| Compound | Case | Method | Remark | HOMO offset relative to the polar orthorhombic Pca2_1 phase, with levels aligned at the anions [eV] | Anion-aligned conduction band edge, with the polar Pca21 phase's conduction band edge as zero [eV] |
|---|---|---|---|---|---|
| P21/c monoclinic phase of HfO₂ with Lu dopants on 3.12% of cation sites and Nb co-dopants on 3.12% | zero external stress, random alloy modelled by one Hf₃₀LuNbO₆₄ SQS | HSE06 on r²SCAN+rVV10 geometries | not checked against measurements | 0.03 | -0.07 |
| W-doped nonpolar orthorhombic Hf₀.₅Zr₀.₅O₂ (Pbcn) with 6.25% W and 3.12% compensating vacancies, both as fractions of the cation sites | zero external stress, random alloy modelled by one Zr₁₅Hf₁₄W₂O₆₄ SQS | HSE06 on r²SCAN+rVV10 geometries | not checked against measurements | -0.24 | 0.04 |
| Er-substituted m-phase HfO₂ (P21/c) with an Er cation fraction of 6.25% and a compensating O-vacancy fraction of 1.56% | zero external stress, random alloy modelled by one Hf₃₀Er₂O₆₃ SQS | HSE06 on r²SCAN+rVV10 geometries | not checked against measurements; 4f levels left out | 0.05 | 0.45 |
| antipolar orthorhombic (Pbca) ZrO₂ doped with 6.25 cat.% Si | zero external stress, random alloy modelled by one Zr₃₀Si₂O₆₄ SQS | HSE06 on r²SCAN+rVV10 geometries | not checked against measurements | 0.08 | -0.26 |
| HfO₂, tetragonal, S.G. P42/nmc, cation sites 6.25% Sc and 6.25% Nb | zero external stress, random alloy modelled by one Hf₂₈Sc₂Nb₂O₆₄ SQS | HSE06 on r²SCAN+rVV10 geometries | not checked against measurements | -0.11 | 0.10 |
| tetragonal (P42/nmc) Hf0.5Zr0.5O2 with Gd on 12.5% of the cation sites and Nb on 12.5% of the cation sites | stress-free, one quasi-random Hf12Zr12Gd4Nb4O64 cell | HSE06 on r²SCAN+rVV10 geometries | not checked against measurements; 4f levels left out | -0.09 | 0.18 |
| P21/c monoclinic phase of ZrO₂ with Ga dopants on 6.25% of cation sites and Ta co-dopants on 6.25% | zero external stress, random alloy modelled by one Zr₂₈Ga₂Ta₂O₆₄ SQS | HSE06 on r²SCAN+rVV10 geometries | not checked against measurements | 0.03 | -0.23 |
| antipolar Pbca-HfO₂ with 12.5% of the host cations replaced by gadolinium and 3.12% of the oxygen sites left vacant to compensate | zero external stress, random alloy modelled by one Hf₂₈Gd₄O₆₂ SQS | HSE06 on r²SCAN+rVV10 geometries | not checked against measurements; 4f levels left out | -0.06 | -0.03 |
| monoclinic (P21/c) Hf0.5Zr0.5O2 with Ta on 6.25% of the cation sites and N on 3.12% of the anion sites | stress-free, one quasi-random Hf15Zr15Ta2O62N2 cell | HSE06 on r²SCAN+rVV10 geometries | not checked against measurements | -0.06 | -0.16 |
| tetragonal (P42/nmc) HfO₂ doped with 12.5 cation% Ce clustered on neighboring cation sites | supercell of Hf₂₈Ce₄O₆₄, σij = 0 for all components | HSE06 on r²SCAN+rVV10 geometries | not checked against measurements; the tetragonal cell is distorted, and is tetragonal only on average | -0.07 | -0.03 |
| Er-doped tetragonal (P42/nmc) Hf₀.₅Zr₀.₅O₂ with Er on 6.25% of cation sites and compensating vacancies on 1.56% of O sites | zero external stress, random alloy modelled by one Hf₁₅Zr₁₅Er₂O₆₃ SQS | HSE06 on r²SCAN+rVV10 geometries | not checked against measurements; 4f levels left out | -0.10 | 0.80 |
| non-polar orthorhombic (Pbcn) HfO2 with Fe on 6.25% of the cation sites and compensating vacancies on 1.56% of the O sites | stress-free, one quasi-random Hf30Fe2O63 cell | HSE06 on r²SCAN+rVV10 geometries | not checked against measurements | 0.02 | 0.27 |
| monoclinic (P21/c) ZrO2 with Ti on 9.38% of the cation sites | stress-free, one quasi-random Zr29Ti3O64 cell | HSE06 on r²SCAN+rVV10 geometries | not checked against measurements | 0.03 | -0.05 |
| Pbcn-phase Hf₀.₅Zr₀.₅O₂ with Ce substituting 3.12% of the cations | zero external stress, random alloy modelled by one Zr₁₆Hf₁₅CeO₆₄ SQS | HSE06 on r²SCAN+rVV10 geometries | not checked against measurements | -0.34 | -0.13 |
| Yb-substituted m-phase Hf₀.₅Zr₀.₅O₂ (P21/c) with an Yb cation fraction of 6.25% and a compensating O-vacancy fraction of 1.56% | zero external stress, random alloy modelled by one Hf₁₅Zr₁₅Yb₂O₆₃ SQS | HSE06 on r²SCAN+rVV10 geometries | not checked against measurements; 4f levels left out | 0.03 | 0.06 |
| antipolar orthorhombic (Pbca) Hf0.5Zr0.5O2 with Mg on 9.38% of the cation sites and compensating vacancies on 4.69% of the O sites | stress-free, one quasi-random Zr15Hf14Mg3O61 cell | HSE06 on r²SCAN+rVV10 geometries | not checked against measurements | -0.08 | -0.09 |